First-principles data

crystal & system & theory & remark & areal density of contacts from the film's Ga to the electrode's C [per nm²] & shortest length of contacts from the film's Ga to the electrode's C [Å] & mean length of contacts from the film's Ga to the electrode's C [Å] & areal density of contacts from the film's Sc to the electrode's C [per nm²] & shortest length of contacts from the film's Sc to the electrode's C [Å] & mean length of contacts from the film's Sc to the electrode's C [Å] \\
\hline
short-circuited TaC(111)/Ga₀.₆₇Sc₀.₃₃N(0001)/TaC(111) capacitor with a wurtzite film and C-terminated electrodes & t = 8 cation layers, cation-ordered alloy (minority species in zigzag chains), TaC (B1) strained to lattice-match the film, abrupt monodomain model, P directed toward this interface & r²SCAN+rVV10 & not checked against measurements & 7.0 & 2.04 & 2.04 & 3.5 & 2.22 & 2.22 \\